We ran r2SCAN+rVV10 on the (10-10) surface of rhombohedral IrF3 [R-3c] (7.1-Å-thick slab) and found that its E_vac − E_CBM is 5.9 eV.

We ran r2SCAN+D3(BJ) on the (11-20) surface of rhombohedral MgAgCl3 [R-3] (13.0-Å-thick slab) and found that its E_vac − E_CBM is 3.8 eV.

We ran HSE06 on the (11-20) surface of rhombohedral LiYPo2 [R-3m] (13.1-Å-thick slab) and found that its E_vac − E_CBM is 3.4 eV.

When the (11-20) surface of Rb2MnHgCl6 [R-3] (10.9 Å film) is calculated with HSE06 (remark: not the ground state), the E_vac − E_CBM is 3.8 eV.